Calculated properties

trigonal InAlN2 (No. 156) was studied in GGA-PBEsol, where its calculated direct gap Eg,dir equals 1.030 eV. Measurements on Al0.5In0.5N (alloy, wurtzite, P63mc) find an optical gap of 2.56 eV (film, sputtered on sapphire, degenerate n-type 10^20-10^21 cm-3, Burstein-Moss shifted). Within SevenNet-l3i5 (machine-learned potential), RhCu2Al2 (R3m) is found to have a K0 of 148 GPa. monoclinic SnSi3O8 (No. 12) was studied in PET-OMat-S (machine-learned potential), where its volume per atom equals 9 Å³ per atom. tetragonal LaFeSi (No. 129) (uniaxial strain ε = +1% along [110]) was studied in GGA-PBEsol, where its lowest zone-centre optic mode frequency (negative when imaginary) equals 95.76 1/cm. rhombohedral TiCoPd3Si10 (No. 160) was studied in PET-OMat-S (machine-learned potential), where its volume per atom equals 16 Å³ per atom. monoclinic W2Mo2S7Se (No. 6) was studied in PBE+D3(BJ), where its shortest Se–X distance (X in the first shell) equals 2.518 Å and its distance from selenium to the furthest atom in its first coordination sphere equals 2.524 Å. orthorhombic Al5NP4 (No. 44) (uniaxial strain ε = -1.6% along [010]) was studied in PET-OMAD-S (machine-learned potential), where its volume per atom equals 18 Å³ per atom. NaAgO2 (C2/m) (+3% shear strain between [010] and [100]) was studied in vdW-DF-C09, where its calculated direct gap Eg,dir equals 0.875 eV. monoclinic In4Ga2P3As3 (No. 8) was studied in GGA-PBEsol, where its volume per atom equals 25 Å³ per atom. Within r2SCAN+SOC, tetragonal Sr2SnGeF8 (No. 99) (remark: doubtful) is found to have a harmonic mean of the directional hole effective masses of 3.983 m_e. Within PET-OMat-S+D3(BJ) (machine-learned potential), monoclinic ScAlGa2N4 (No. 6) is found to have a formation energy from the elements of -1.1 eV/atom. cubic aluminum antimonide (+3% axial strain along [001] at fixed cross-section) was studied in GGA-PBEsol, where its average distance from each atom to its closest neighbor equals 2.692 Å, its shortest Sb–X distance (X in the first shell) equals 2.692 Å and its distance from antimony to the furthest atom in its first coordination sphere equals 2.692 Å.